[r²SCAN] lithium silver bismuth bromide (Li2AgBiBr6) [R3, no. 146], +3% biaxial strain in the (0001) plane: lowest q = 0 optical phonon frequency ν_opt (minus sign if imaginary) = 36.33 cm-1, orientationally averaged electronic relative permittivity εr,∞ = 4.310, isotropically averaged refractive index n(λ → ∞) = 2.076, ne − no = -0.020
[GGA-PBEsol] 2H-ScCuO2, -3% uniaxial strain along [1-100], other dimensions held: lowest q = 0 optical phonon frequency ν_opt (minus sign if imaginary) = 45.01 cm-1, orientationally averaged electronic relative permittivity εr,∞ = 6.201, isotropically averaged refractive index n(λ → ∞) = 2.490
[GFN1-xTB (tight binding)] Ga3AlPAs3 [R3m], at 6 GPa: lowest q = 0 optical phonon frequency ν_opt (minus sign if imaginary) = 31.52 cm-1
[Stillinger-Weber (force field)] zinc mercury sulfide (ZnHgS2) [P3m1, no. 156], on the lattice of ZnHgSe2: lowest q = 0 optical phonon frequency ν_opt (minus sign if imaginary) = 44.38 cm-1